| crystal | space group | functional | result |
|---|---|---|---|
| Ba₂Zn₃F₁₀ | #12 | r2SCAN meta-GGA | average volume per atom 13.6 Å³ per atom |
| AlGeSe | #166 | r2SCAN+rVV10 shifted to the HSE06 gap | refractive index perpendicular to the c axis at 589 nm 3.19; refractive index along the c axis at 589 nm 3.10 |
| RbCu₂F₇ | #15 | r2SCAN meta-GGA | mean Bader charge on rubidium atoms 0.94 e; mean Bader charge on copper atoms 1.61 e; mean Bader charge on fluorine atoms -0.59 e |
| HfMoMn | #74 | r2SCAN meta-GGA | average Bader volume of Hf 15.0 Å3; average Bader volume of Mo 19.6 Å3; average Bader volume of Mn 14.9 Å3 |
| Ag₃TeF₈ | #21 | r2SCAN meta-GGA | Te–F nearest-neighbor distance 2.07 Å; Ag–F nearest-neighbor distance 2.11 Å |
| Li₇P₃S₁₁ | #2 | r2SCAN meta-GGA | electron mass in a direction 23° away from the perpendicular to the b–c plane 1.2 mₑ; m_e* (12° from [011]) 1.6 mₑ; m_e* (13° from [110]) 4.1 mₑ |
| Sc₂Zn₂Ga | #65 | r2SCAN meta-GGA | average Bader volume of Sc 12.2 Å3; average Bader volume of Zn 19.3 Å3; average Bader volume of Ga 25.4 Å3 |
| VCrAlC | #187 | r2SCAN meta-GGA | maximum local spin magnetic moment μ_spin within a sphere 1.40 Bohr magnetons; total energy of the lowest non-AM ordering minus that of the lowest AM ordering -137 meV per magnetic atom |
| Rb₃BS₃ | #14 | r2SCAN+rVV10 | B/G 2.04; speed of sound (longitudinal) 3.14 km s⁻¹; transverse wave speed c_T 1.71 km s⁻¹; average acoustic velocity 1.91 km s⁻¹; θ_Debye 185 K; theoretical minimum κ_L 0.39 W/(m·K) |
| RbNpNbO₆ | #74 | r2SCAN+U | Nb–O nearest-neighbor distance 1.95 Å; Np–O nearest-neighbor distance 2.04 Å; Rb–O nearest-neighbor distance 3.23 Å |
| CH3I | Pnma | r2SCAN+rVV10 shifted to the HSE06 gap | n (E ∥ a, λ = 589 nm) 1.81; b-axis refractive index at 589 nm 1.72; refractive index along the c axis at 589 nm 2.03 |
| SrRhCuZn | #160 | r2SCAN meta-GGA | interband part of Im ε(ω) at a photon energy of 0.5 eV 51; interband part of Im ε(ω) at a photon energy of 0.75 eV 22; interband part of Im ε(ω) at a photon energy of 1 eV 17; interband part of Im ε(ω) at a photon energy of 1.25 eV 15; interband part of Im ε(ω) at a photon energy of 1.5 eV 13; interband part of Im ε(ω) at a photon energy of 2 eV 14 |